{"compound": "α-cristobalite SiO2(101) with 4.9 single silanols per nm²", "system": "reaction O-SiH2(NEt2)* + H2O → O-SiH(NEt2)(OH)* + H2 (co-reactant's ligand exchange; following O-H* + SiH2(NEt2)2 → O-SiH2(NEt2)* + HNEt2; the grafted Si is bonded to one O of the surface), 1.63 nm² cell", "method": "transition-state theory on HSE06-D3(BJ)//r²SCAN+rVV10", "remark": "r2SCAN+rVV10 missed its lab check on barriers; a higher saddle may lie on the way", "log10 of the rate of crossing the barrier in s⁻¹ (from the gas at 1 Torr, per free site, 100 °C)": -10.0, "log10 of the rate of crossing the barrier in s⁻¹ (from the gas at 1 Torr, per free site, 200 °C)": -7.7, "log10 of the rate of crossing the barrier in s⁻¹ (from the gas at 1 Torr, per free site, 300 °C)": -6.2, "log10 of the rate of crossing the barrier in s⁻¹ (from the gas at 1 Torr, per free site, 400 °C)": -5.2, "log10 of the rate constant of crossing the barrier in s⁻¹ (from the adsorbed state, 100 °C)": -8.1, "log10 of the rate constant of crossing the barrier in s⁻¹ (from the adsorbed state, 200 °C)": -3.9}